DFT results

Ga2BN2P (Imm2), (100) surface, 4.8 Å film
functional: PET-MAD-S 1.6 (machine-learned potential)
surface energy: 1.35 J/m2

YRu2Ge2 (I4/mmm), (100) surface, 4.2 Å film
functional: BEEF-vdW
remark: doubtful: it includes the strain energy of another functional's geometry
surface energy: 1.73 J/m2